First-principles data

When the removal of one surface atom as MgF2(g) on MgO(111), fluorinated (13.1 μ-F per nm²), with 4.4 HF adsorbed per nm² (0.92 nm² surface cell) is calculated with rev-vdW-DF2//r2SCAN+rVV10 (remark: not checked against measurements; a rebuilt layer, which a real surface needn't reach; an upper bound), the removal energy (at the easiest site found, with any ligands taken from the surface) is 4.61 eV.

We ran ωB97M-V without VV10//ωB97X-D3(BJ) on gaseous FeCpEt(CO)2 (name: dicarbonyl(cyclopentadienyl)(ethyl)iron) (remark: not checked against measurements) and found that its mean static electronic polarizability is 19.5 Å³.

When H2* → 2 H* on hfac-precovered Ru(0001) (1.9 hfac nm⁻²) (1.59 nm² cell, hfac: hexafluoroacetylacetonate) is calculated with r2SCAN+rVV10//rev-vdW-DF2 (remark: the same calculation in rev-vdW-DF2 missed its lab check on clean surfaces' barriers; the clean surface's value is doubtful; the clean surface's cell may differ in width), the energy of the transition state less that on the clean surface, both relative to the gas is 0.01 eV.

We ran HSE on a nearest-neighbor Al_Si–N_O pair in orthorhombic disilicon dinitride oxide [#36] (energetically preferred configuration in each charge state) (remark: the pair may not be bound; not checked against measurements) and found that its change in formation energy at a hydrostatic volume change of -1.5% (charge -2, Fermi level at the valence band top) is 156 meV, its change in formation energy at a hydrostatic volume change of +1.5% (charge -2, Fermi level at the valence band top) is -149 meV, its change in formation energy at -2% biaxial strain in the (001) plane (charge -2, Fermi level at the valence band top) is 449 meV, its change in formation energy at +2% biaxial strain in the (001) plane (charge -2, Fermi level at the valence band top) is -414 meV, its change in formation energy at -1% strain under uniaxial stress along [100] (charge -2, Fermi level at the valence band top) is 140 meV and its change in formation energy at +1% strain under uniaxial stress along [100] (charge -2, Fermi level at the valence band top) is -149 meV.

When the band of the rock of CH3 bonded to N (the 2nd highest in wavenumber of 4 such; one mode per cell) at the reacting site after the step SiMe3(NMe2) → SiMe3* + NMe2* on bare Cu(100) surface (cell area 1.0 nm²) is calculated with r2SCAN+rVV10 (remark: such values missed their lab check in r2SCAN+rVV10; the product may have lower forms), the harmonic wavenumber is 1138 cm-1 and the harmonic wavenumber with D in place of H is 919 cm-1.

We ran r2SCAN+rVV10 on cubic rocksalt (B1) AlN with beryllium and silicon substituting 4.17% and 4.17% of the cations, respectively (fully relaxed Al44Be2Si2N48 supercell, one special quasi-random structure) (remark: not checked against measurements) and found that its lattice constant a is 4.022 Å.

We ran r²SCAN on a Zn atom (bonded to 4 O; 3.41 Å from the defect) at an O vacancy with one H 2.9 Å away (charge -1; as H on metal; the missing O was bonded to 1 Ga and 2 Zn; the metals nearest to the vacant site are Ga at 1.5 Å, Zn at 1.7 Å, Zn at 1.8 Å, Zn at 2.7 Å and Ga at 3.3 Å) in a-In–Ga–Zn–O with cation ratio In:Ga:Zn = 1:3:6 (remark: such values missed their lab check; a learned potential made the glass; metals trap two of the electrons, and in HSE06 such forms are almost never as stable as charge +1) and found that its quadrupole coupling C_Q of ⁶⁷Zn is -22.7 MHz and its field-gradient asymmetry η is 0.71.

When the recoil ejection of TiO from the surface of clean TiN(100) after replacing N with 2 O at 8.4 nm⁻² (outward-normal kick to the whole TiO group incl. shared ligands, 1 Ti-N, 3 Ti-O and 2 O-Ti bonds to the surface, Ti 2.55 Å below the highest atom, 0.71 nm² cell, 0 K) is calculated with r²SCAN (remark: not checked against measurements), the frozen-atom removal energy (to take neutral TiO far away with every atom frozen) is 11.92 eV.

We ran HSE on a nearest-neighbor Sn_Ga–Zn_Ga pair in β-gallium(III) oxide (energetically preferred configuration in each charge state) (remark: the pair may not be bound; the supercell may bias an open shell's anisotropy; its two charges lie on unlike sites or axes; a charge isn't stable at this strain; not checked against measurements) and found that its transition level above the valence band top at +2% biaxial strain in the (001) plane (+2/+1) is 0.434 eV.

We ran r²SCAN on a nearest-neighbor C_P–Si_In pair in zinc-blende indium(III) phosphide [#216] (charge 0, C3v symmetry, local vibrational mode: the 4th highest of 6 found about its light atoms) (remark: further local modes may be missing; may lie within the host's longitudinal optical band) and found that its harmonic wavenumber is 361 cm-1, its harmonic wavenumber (¹³C in place of ¹²C at the defect's C) is 360 cm-1 and its harmonic wavenumber (³⁰Si in place of ²⁸Si at the defect's Si) is 357 cm-1.

When a nearest-neighbor Ti_Al–Zr_Al pair in wurtzite aluminum nitride [#186] (charge 0, spin 1, about Cs symmetry, nucleus: Al with 4 N at 1.88 to 1.92 Å, 3.0 Å from the atom with the most spin) is calculated with HSE (remark: the ground state is unsure; the isotropic part lacks core polarization), the isotropic ²⁷Al hyperfine coupling a is 8.99 MHz and the axial ²⁷Al hyperfine coupling b (A∥ = a + 2b) is 0.52 MHz.

When the etch step (*Si)2(*SiH)SiF + HF(g) + H2O(g) → (*Si)(*SiH)SiF2 + *SiH + H2O(g) (HF breaking the Si-Si back bond, with H2O as the proton's relay; doped with As; As in place of a subsurface Si, two bonds from the site) on Si(100)-2×1 with the dangling bond of every dimer atom saturated by one H (1.18 nm² surface cell) is calculated with transition-state theory on rev-vdW-DF2//r2SCAN+rVV10 (remark: r2SCAN+rVV10 missed its lab check on barriers; a lower path may exist; a state is metallic, and so sensitive to the k-mesh; for very heavy doping, and the dopant's effect is uncertain by about 0.1 eV), the log10 of the rate constant of crossing the barrier in s⁻¹ (from the adsorbed state, 25 °C) is -6.5, the log10 of the rate constant of crossing the barrier in s⁻¹ (from the adsorbed state, 250 °C) is 1.5 and the log10 of the rate constant of crossing the barrier in s⁻¹ (from the adsorbed state, 600 °C) is 5.8.